Simulation summary

Calculations on Sc5Ag4Al [No. 123] with HSE06 yield a ΔE_f of -0.34 eV atom⁻¹.
Calculations on Zr3TiSe8 [No. 65] (-1.5% strain applied along the [010] axis) with GFN1-xTB (tight binding) yield a volume of 24.2 Å³ per atom.
With HSE06, we obtain for LaAlO [No. 129] ((001) biaxial strain, ε = -1%) a calculated bandgap of 0.00 eV.
With PBEsol, we obtain for Cr3C2 [P4/mbm] (remark: doubtful: the cell's symmetry or starting geometry may have kept it from a lower structure) a ΔE_f of 0.07 eV atom⁻¹. Measurements on Cr3C2 (orthorhombic, Pnma) find a formation enthalpy of -87.8 kJ/mol, or -0.182 eV/atom (298 K).
With HSE06, we obtain for Y2OsNiGe4 [Amm2] a lowest zone-center optical phonon frequency (negative if imaginary) of 44.04 cm^-1.
With r²SCAN, we obtain for KBaMo6Se6 [P-6] a crystal density of 6.349 g cm⁻³, a mean NN distance of 2.751 Å, a unit-cell parameter a of 9.076 Å, a unit-cell parameter c of 4.495 Å and a mean bond length between the Se site and its 4 nearest neighbours of 2.697 Å.
Calculations on BaCrS2 [No. 129] (↑↓↑↓ spin order) with r²SCAN yield a largest local magnetic moment (spin contribution) of 3.221 μ_B and a relative energy (ferromagnetic start = 0) of 25.93 meV per Cr atom.
With MS-PBEl, we obtain for C4H4I2 [P-1] (remark: doubtful: it includes the strain energy of another functional's geometry) a ΔE_f of 0.11 eV atom⁻¹.